{"compound": "a free-standing (-111) film of 6 cation layers cut from monoclinic (P21/c) HfO2", "system": "bare, doped with 1 Ta for Hf and 1 N for O per 44 Å² cell, dopants in the second cation layer", "method": "PBEsol on r2SCAN+rVV10 geometries", "remark": "not checked against measurements", "solution energy (taking up monoclinic TaON and giving off monoclinic HfO2) [eV per Ta]": 0.292, "change in vacuum-level discontinuity on dopant incorporation (surface near the dopants minus remote surface) [eV]": 0.13}